Simulation summary

Q: What does DFT-r2SCAN give for AlAsO4 in I-4?
A: The √⟨u²⟩ per Cartesian component for Al at 0 K is 0.048 Å, the √⟨u²⟩ per Cartesian component for As at 0 K is 0.039 Å and the √⟨u²⟩ per Cartesian component for O at 0 K is 0.064 Å.

Task: estimate the DFT-r2SCAN result for InRh2La2 in P4/mbm.
Answer: ħω_p,a 2.4 eV and c-axis plasma frequency 3.4 eV

Task: estimate the r2SCAN+SOC result for negative charge carriers (e⁻) in Nb2TiO7 in Cm.
Answer: maximum S²σ/τ at 300 K 5.2 ×10¹⁰ W/(m K² s), maximum S²σ/τ at 600 K 10 ×10¹⁰ W/(m K² s) and maximum S²σ/τ at 900 K 14 ×10¹⁰ W/(m K² s)

Task: estimate the DFT-r2SCAN result for NbRhCa2O6 in P2_1/c (at a temperature of 600 K).
Answer: 50% thermal conductivity accumulation frequency at 100 nm grain size 90 cm⁻¹ and 90% thermal conductivity accumulation frequency at 100 nm grain size 312 cm⁻¹

Q: What does r2SCAN+rVV10 give for SnAg2TeS2 in Cmc2_1?
A: The energy above the hull (EAH) is 79 meV atom⁻¹, the energy of cohesion is 3.30 eV/atom, the ρ is 5.45 g/cm³ and the energy of formation including the spin-orbit interaction is -0.218 eV/atom.

Q: What does r2SCAN+rVV10 give for In2AsP in P-4m2?
A: The nearest-neighbour In–P distance is 2.56 Å and the nearest-neighbour In–As distance is 2.62 Å.

Task: estimate the r2SCAN+SOC result for hole transport in Nb3TeI7 in P3m1 (remark: The undoped crystal's own electrons and holes change the coefficient by 10 μV/K or more up to 10¹⁹ per cm³ at 600 K and up to 10²⁰ at 900 K, and the second set's often at heavier doping and lower temperature too. Those values, of which some even have their sign reversed, hang on the gap, and on giving electrons and holes the same relaxation time. r2SCAN usually makes a gap too narrow. HSE06 gives these bands a gap of 1.08 eV).
Answer: maximum S²σ/τ at 300 K 7.8 ×10¹⁰ W/(m K² s), maximum S²σ/τ at 600 K 9.6 ×10¹⁰ W/(m K² s) and maximum S²σ/τ at 900 K 9.3 ×10¹⁰ W/(m K² s)

Task: estimate the DFT-r2SCAN result for Mg23La6P in Fm-3m.
Answer: ρ(300 K) 110.0 uOhm cm

Task: estimate the r2SCAN+rVV10 result for Cd2HgS3 in Cmc2_1 (at a temperature of 300 K).
Answer: median mean free path (MFP) of heat-conducting phonons 11 nm, median group velocity vg of the heat carriers 1.4 km s⁻¹ and median relaxation time τ of the heat carriers 10 ps

Q: What does r2SCAN+rVV10 give for orthorhombic Ga2Se3 in Imm2 (at 600 K)?
A: The median phonon group velocity (heat-carrying modes, minimum-κ direction) is 1.3 km s⁻¹ and the κ-weighted median phonon lifetime for transport along the least conductive direction is 14 ps.

Q: What does DFT-r2SCAN give for AlCuCa2O5 in Ima2 (at a temperature of 600 K)?
A: The median mean free path (MFP) of heat-conducting phonons is 9.7 nm, the median group velocity vg of the heat carriers is 3.8 km s⁻¹ and the median relaxation time τ of the heat carriers is 2.2 ps.

Task: estimate the r2SCAN+rVV10 and r2SCAN result for KSn2Br5 in I4/mcm.
Answer: Froehlich coupling parameter of the electron polaron 4.74, electron polaron binding energy 71 meV, dimensionless Fröhlich hole–phonon coupling constant 7.30 and average energy of the polar longitudinal-optic modes 15 meV

Q: What does PBEsol+SOC give for CrB-type TaB?
A: The λ is 0.23, the percentage of the electron-phonon coupling constant λ from the three lowest branches is 34 %, the superconducting Tc is 0.00 K, the superconducting critical temperature Tc (anisotropic calculation) is 0.00 K, the γ (with electron-phonon mass enhancement) is 1.2 mJ/(K² mol of formula units) and the N(EF) for both spins is 0.20 per eV per atom.
In experiments on it, the superconducting temperature is 4 K.

Q: What does DFT-r2SCAN give for BaCa2Ti2O7 in I4/mmm (remark: has imaginary modes; without LO-TO splitting)?
A: The highest Γ-point phonon frequency is 703 cm⁻¹.

Q: What does DFT-r2SCAN give for RhZr4Mg in P4/mmm?
A: The superconducting gap parameter Δ is 0.080 meV, the London penetration depth λL is 68 nm, the superconducting coherence length is 700 nm, the γ (with electron-phonon mass enhancement) is 14 mJ/(K² mol of formula units), the N(EF) for both spins is 0.67 per eV per atom and the plasma frequency ωp is 3.5 eV.

Q: What does r2SCAN+SOC give for hole transport in double perovskite NbScSr2O6 in P2_1/c?
A: The maximum S²σ/τ at 300 K is 31 ×10¹⁰ W/(m K² s), the maximum S²σ/τ at 600 K is 48 ×10¹⁰ W/(m K² s) and the maximum S²σ/τ at 900 K is 54 ×10¹⁰ W/(m K² s).

Task: estimate the r2SCAN+rVV10 result for As2P in C2/m (at a temperature of 600 K).
Answer: force from third-order IFCs as % of that from second-order IFCs at classical thermal displacements 20, percentage contribution of four-phonon processes to the scattering of heat-carrying phonons 17 and tunnelling contribution as a percentage of thermal conductivity 1

Task: estimate the HSE06+SOC result for negative charge carriers (e⁻) in AuCoS2 in R-3m.
Answer: Seebeck coefficient α for a doping density of 1e+18/cm³ at 900 K -746 uV/K, Seebeck coefficient α for a doping density of 1e+19/cm³ at 900 K -560 uV/K, Seebeck coefficient α for a doping density of 1e+20/cm³ at 900 K -364 uV/K and Seebeck coefficient α for a doping density of 1e+21/cm³ at 900 K -185 uV/K

Q: What does HSE06+SOC give for electrons in orthorhombic NaTaO3 in Pnma?
A: The Seebeck coefficient α for a doping density of 1e+18/cm³ at 600 K is -640 uV/K, the Seebeck coefficient α for a doping density of 1e+19/cm³ at 600 K is -444 uV/K, the Seebeck coefficient α for a doping density of 1e+20/cm³ at 600 K is -262 uV/K and the Seebeck coefficient α for a doping density of 1e+21/cm³ at 600 K is -112 uV/K.

Q: What does r2SCAN+SOC give for hole transport in cubic TiSrO3 in Pm-3m?
A: The Seebeck coefficient α for a doping density of 1e+18/cm³ at 600 K is 802 uV/K, the Seebeck coefficient α for a doping density of 1e+19/cm³ at 600 K is 604 uV/K, the Seebeck coefficient α for a doping density of 1e+20/cm³ at 600 K is 406 uV/K and the Seebeck coefficient α for a doping density of 1e+21/cm³ at 600 K is 213 uV/K.

Q: What does r2SCAN+SOC give for holes in Cd3BeSe4 in P-43m?
A: The peak thermoelectric power factor per relaxation time at 300 K for a thermopower magnitude of 100 μV/K or more is 12 ×10¹⁰ W/(m K² s).

Task: estimate the DFT-r2SCAN result for Cs3YF6 in I4/mmm (remark: has imaginary modes).
Answer: largest imaginary phonon frequency -113 cm⁻¹ and phonon cutoff frequency 485 cm⁻¹

Q: What does DFT-r2SCAN give for Pb2LiNa3O6 in C2/m?
A: The √⟨u²⟩ per Cartesian component for Na at 0 K is 0.063 Å, the √⟨u²⟩ per Cartesian component for Li at 0 K is 0.104 Å, the √⟨u²⟩ per Cartesian component for Pb at 0 K is 0.029 Å and the √⟨u²⟩ per Cartesian component for O at 0 K is 0.059 Å.

Q: What does DFT-r2SCAN give for RuCu2Ba3O9 in P-3m1?
A: The phonon band center is 261 cm⁻¹, the θD (from mean phonon frequency) is 501 K, the max. phononic bandgap width is 0 cm⁻¹, the zero-point energy (ZPE) is 48.5 meV atom⁻¹ and the specific isochoric heat capacity cv at T = 298 K is 0.410 J g⁻¹ K⁻¹.

Q: What does DFT-r2SCAN give for TiZnSb2O6 in P1?
A: The maximum polar-mode LO frequency ωLO is 793 cm⁻¹.

Task: estimate the DFT-HSE06 result for FeMg2BaH8 in P-3m1.
Answer: ion-clamped dielectric constant 4.00, real part of the refractive index 2.00, optical anisotropy Δn 0.035, sub-bandgap reflectance 0.111 and αe 14.7 Å³ per formula unit

Q: What does r2SCAN+SOC give for negative charge carriers (e⁻) in ZrGeF6 in P2/c (remark: The electrons are so heavy that they may hop rather than move in bands, which the calculation assumes)?
A: The Seebeck coefficient α for a doping density of 1e+18/cm³ at 900 K is -813 uV/K, the Seebeck coefficient α for a doping density of 1e+19/cm³ at 900 K is -614 uV/K, the Seebeck coefficient α for a doping density of 1e+20/cm³ at 900 K is -416 uV/K and the Seebeck coefficient α for a doping density of 1e+21/cm³ at 900 K is -215 uV/K.

Q: What does DFT-r2SCAN give for HfLaO2N in I2_12_12_1?
A: The refractive index for light polarized along the a axis is 2.487, the index of refraction for b-polarized light is 2.398 and the n (E ∥ c) is 2.345.

Q: What does HSE06+SOC give for holes in Mg2HfTiN4 in P2/m?
A: The peak thermoelectric power factor per relaxation time at 300 K for a thermopower magnitude of 100 μV/K or more is 8.0 ×10¹⁰ W/(m K² s).

Q: What does r2SCAN+U give for NiBiSbO6 in P4_2nm?
A: The energy above the hull (EAH) is 17 meV atom⁻¹, the ρ is 7.54 g/cm³ and the energy of formation including the spin-orbit interaction is -1.279 eV/atom.

Q: What does DFT-r2SCAN give for Ru4Si3 in Pnma?
A: The mean on-site interatomic force constant (IFC) for Ru is 245 N/m and the mean on-site interatomic force constant (IFC) for Si is 163 N/m.

Q: What does DFT-r2SCAN give for Sn3Sc5 in P6_3/mcm?
A: The F_vib(50 K) is 29 meV atom⁻¹, the F_vib(100 K) is 26 meV atom⁻¹, the F_vib(200 K) is 6 meV atom⁻¹, the F_vib(298 K) is -24 meV atom⁻¹, the F_vib(600 K) is -160 meV atom⁻¹ and the F_vib(1000 K) is -400 meV atom⁻¹.